Pca2_1 HfO2 (101) slab in vacuum (8 cation layers), polar axis along c, 4 H2O adsorbed on each surface and 1 H⁺ transferred from the positive to the negative surface per 36 Å² cell by r2SCAN+rVV10 (remark: not checked against measurements) -> avg. cation Bader charge, cation layer no. 7 from positive polar face 2.66 e, avg. cation Bader charge, cation layer no. 8 from positive polar face 2.67 e
a free-standing (011) film of 8 cation layers cut from polar orthorhombic (Pca21) Hf0.5Zr0.5O2, polar axis c, Hf and Zr in alternate planes, at -1.5% biaxial strain, bare, faces named by its polarization as cut by r2SCAN+rVV10 (remark: not checked against measurements; the film left that phase as it relaxed, and what it became depends on the search) -> avg. cation Bader charge, cation layer no. 7 from positive polar face 2.64 e, avg. cation Bader charge, cation layer no. 8 from positive polar face 2.61 e
16-cation-layer free-standing (210) slab of NaCl-type MgO (Fm-3m), unpassivated by r2SCAN+rVV10 (remark: not checked against measurements) -> mean cation Bader charge QB in cation layer 7 from the surface, averaged over the upper and lower faces 1.67 e, mean cation Bader charge QB in cation layer 8 from the surface, averaged over the upper and lower faces 1.67 e
Pca2_1 ZrO2 (011) slab in vacuum (8 cation layers), polar c axis, coverage of 5 H2O per 38 Å² on each face by r2SCAN+rVV10 (remark: not checked against measurements) -> avg. cation Bader charge, cation layer no. 7 from positive polar face 2.68 e, avg. cation Bader charge, cation layer no. 8 from positive polar face 2.70 e